Computed values

r2SCAN ΔSCF on r2SCAN+rVV10 geometries gives a surface Zr atom (bonded to 6 O and H; 2.0 Å below the adsorbate-free surface's top heavy atom) beside the adsorbed product of the step O-H* + SiH3(NiPr2) → O-SiH3* + HNiPr2 on hydroxylated m-ZrO2(-111) surface with terminal OH, bridging OH and H2O coverages of 2.3, 2.3 and 2.3 nm⁻² (areal coverage of 0.75 per square nanometer) (remark: its lab check passed, but had no case like this; its calibration, in a metal, may not carry over; the product may have lower forms; less sure for a transition metal in a compound) a Zr 3d5/2 core-level binding energy (CLBE, from the surface's pre-adsorption vacuum level, aligned to one measured peak) of 186.42 eV.